Computed values

DFT (r2SCAN) run on tetragonal ZnW4V5 [P4/mmm] finished: d_NN(V–W) = 2.62 Å, d_NN(V–Zn) = 2.64 Å
DFT (r2SCAN) run on InTaO4 [Pbcn] finished: d_NN(Ta–O) = 1.91 Å, d_NN(In–O) = 2.11 Å
r²SCAN+rVV10 run on monoclinic V2K5S6 [C2/c] finished: d_NN(V–S) = 2.19 Å, d_NN(K–S) = 3.06 Å
r²SCAN+rVV10 run on monoclinic CePb2NaS4 [P2/m] finished: d_NN(Ce–S) = 2.83 Å, d_NN(Na–S) = 2.87 Å, d_NN(Pb–S) = 2.95 Å
DFT (r2SCAN) run on CaMgAgGe2 [I-4m2] finished: closest Ge–Ge contact distance = 2.43 Å, d_NN(Ag–Ge) = 2.69 Å, d_NN(Mg–Ge) = 2.69 Å, d_NN(Ca–Ge) = 3.27 Å
DFT (r2SCAN) run on orthorhombic Mg5La6Sb [Cmmm] finished: d_NN(La–Mg) = 3.34 Å, d_NN(La–Sb) = 3.40 Å
DFT (r2SCAN) run on cubic PtIrCa6Sr2 [Fm-3m] finished: d_NN(Ca–Ir) = 2.81 Å, d_NN(Ca–Pt) = 2.88 Å, d_NN(Sr–Ca) = 4.02 Å
DFT (r2SCAN) run on orthorhombic Sc4CaS6 [Cmcm] finished: d_NN(Sc–S) = 2.52 Å, d_NN(Ca–S) = 2.76 Å
DFT (r2SCAN) run on YScMg3 [P-1] finished: closest Mg–Mg contact distance = 2.92 Å, d_NN(Sc–Mg) = 2.95 Å, d_NN(Y–Mg) = 3.19 Å
DFT (r2SCAN) run on Ca2Ir3Si [R-3m] finished: d_NN(Ir–Si) = 2.53 Å, d_NN(Ca–Ir) = 2.93 Å
r²SCAN+U+rVV10 run on monoclinic FeAgKCl5 [C2/c] finished: d_NN(Fe–Cl) = 2.21 Å, d_NN(Ag–Cl) = 2.42 Å, d_NN(K–Cl) = 3.05 Å
r²SCAN+rVV10 run on monoclinic ZrNp2Rb3Se6 [C2/m] finished: d_NN(Zr–Se) = 2.76 Å, d_NN(Np–Se) = 2.92 Å, d_NN(Rb–Se) = 3.35 Å
r²SCAN+rVV10 run on tetragonal SnCs3Cl7 [P4/mbm] finished: d_NN(Sn–Cl) = 2.43 Å, d_NN(Cs–Cl) = 3.42 Å
DFT (r2SCAN) run on monoclinic Li5SiP3 [Cc] finished: d_NN(Si–P) = 2.16 Å, d_NN(Li–P) = 2.51 Å
r²SCAN+rVV10 run on triclinic C10H13ClN4O5S2 [P-1] finished: d_NN(H–N) = 1.02 Å, d_NN(C–H) = 1.08 Å, d_NN(C–O) = 1.25 Å, d_NN(C–N) = 1.30 Å, closest C–C contact distance = 1.38 Å, d_NN(O–S) = 1.44 Å
DFT (r2SCAN) run on tetragonal PdKCsH4 [I-4m2] finished: d_NN(Pd–H) = 1.65 Å, d_NN(Cs–H) = 3.04 Å, d_NN(K–H) = 3.04 Å
DFT (r2SCAN) run on orthorhombic PuCuNaS3 [Cmcm] finished: d_NN(Cu–S) = 2.27 Å, d_NN(Pu–S) = 2.69 Å, d_NN(Na–S) = 2.96 Å
r²SCAN+rVV10 run on monoclinic Gd4Po3S4 [C2/m] finished: d_NN(Gd–S) = 2.71 Å, closest Po–Po contact distance = 3.00 Å, d_NN(Gd–Po) = 3.19 Å
DFT (r2SCAN) run on KTlTeO3 [P-3] finished: d_NN(Te–O) = 1.86 Å, d_NN(K–O) = 2.72 Å, d_NN(Tl–O) = 2.83 Å
DFT (r2SCAN) run on tetragonal Cu2ErDyO2Se2 [P4mm] finished: d_NN(Er–O) = 2.21 Å, d_NN(Dy–O) = 2.23 Å, d_NN(Cu–Se) = 2.50 Å
DFT (r2SCAN) run on monoclinic Al5Mg2 [C2/c] finished: closest Al–Al contact distance = 2.82 Å, d_NN(Mg–Al) = 2.89 Å
r²SCAN+U run on monoclinic Fe4LaCa3O12 [Pm] finished: d_NN(Fe–O) = 1.90 Å, d_NN(Ca–O) = 2.33 Å, d_NN(La–O) = 2.42 Å
DFT (r2SCAN) run on triclinic Np2Li6O7 [P-1] finished: d_NN(Li–O) = 1.88 Å, d_NN(Np–O) = 2.15 Å
r²SCAN+rVV10 run on triclinic C22H34MnN6O12 [P-1] finished: d_NN(Mn–O) = 2.19 Å
r²SCAN+rVV10 run on tetragonal C6H8FNO2 [P41] finished: d_NN(H–N) = 1.02 Å, d_NN(C–H) = 1.08 Å, d_NN(C–F) = 1.42 Å, d_NN(C–O) = 1.42 Å
DFT (r2SCAN) run on orthorhombic AuNi3La4 [Pmm2] finished: closest Ni–Ni contact distance = 2.73 Å, d_NN(La–Ni) = 2.82 Å, d_NN(Ni–Au) = 2.84 Å
DFT (r2SCAN) run on CuCo5Te8 [F-43m] finished: d_NN(Co–Te) = 2.52 Å, d_NN(Cu–Te) = 2.55 Å
DFT (r2SCAN) run on monoclinic BiGaPt2 [P21/m] finished: d_NN(Pt–Ga) = 2.55 Å, d_NN(Pt–Bi) = 2.86 Å
r²SCAN+U run on huntite-type YFe3B4O12 [R32] finished: d_NN(B–O) = 1.37 Å, d_NN(Fe–O) = 1.98 Å, d_NN(Y–O) = 2.34 Å
DFT (r2SCAN) run on orthorhombic SnZn2 [Cmcm] finished: closest Zn–Zn contact distance = 2.67 Å, d_NN(Zn–Sn) = 2.79 Å
r²SCAN+U run on orthorhombic AmCu3SrBaO7 [Pmm2] finished: d_NN(Cu–O) = 1.85 Å, d_NN(Am–O) = 2.37 Å, d_NN(Sr–O) = 2.69 Å, d_NN(Ba–O) = 2.73 Å
DFT (r2SCAN) run on TiIr6Zn5 [Immm] finished: d_NN(Ir–Zn) = 2.59 Å, d_NN(Ti–Ir) = 2.62 Å